With r²SCAN, we obtain for an O atom (bonded to 1 Ga and 2 Zn; to 1 Ga and 3 Zn without the defect; 3.55 Å from the defect) at interstitial H (charge +1; as a hydroxyl; nearest metals In at 2.5 Å, Zn at 2.6 Å, Zn at 2.8 Å, Ga at 2.9 Å and Zn at 3.2 Å) in amorphous InGaZnO4 of low density (5.53 g/cm³) (remark: not checked against measurements; a learned potential made the glass; without the cell's charged background, about 0.2 eV higher per unit of positive charge; with the core hole its sign may differ) an O 1s BE shift (initial state only) vs. mean O BE of the defect-free film of -0.47 eV and an initial-state ΔBE(O 1s) vs. the same atom without the defect of 0.00 eV.